DFT results

At the LDA level, a sheet of WSnSeS3 shows a mean density of states in a window of roughly ±0.2 eV centred on E_F of 0.279 states/eV per atom.
At the LDA level, CoTi3Cu4 in #99 shows a mean density of states in a window of roughly ±0.2 eV centred on E_F of 1.055 states/eV per atom.